Computed values

1. tetragonal LuPtSn₂ (P4/mmm): PET-OMat-S (machine-learned potential) atomic volume 21.6 Å³/atom